{"formula": "bare Ru(0001) vs. methylated a-SiO2 as a SiOCH model (2.8 nm⁻² Si-CH3, 1.4 nm⁻² OH)", "case": "initial uptake of dicarbonyl(cyclopentadienyl)(ethyl)ruthenium after the inhibitor (dimethylamino)trimethylsilane (100 Pa; a full layer wherever it stays), p_precursor = 10 Pa", "xc": "transition-state theory on r²SCAN+rVV10 (no better than guessing on published processes)", "remark": "this method missed its lab check on sticking probabilities; first steps on ideal surfaces, not a film's selectivity; one patch of a glass that a learned potential made; the slab may have a lower form; this approach missed its lab check on selectivity; uptake on Ru(0001) is rough", "log10 of the uptake rate on Ru(0001) over that on SiOCH (150 °C)": 13.6, "log10 of the uptake rate on Ru(0001) over that on SiOCH (250 °C)": 10.1, "log10 of the uptake rate on Ru(0001) over that on SiOCH (350 °C)": 8.1}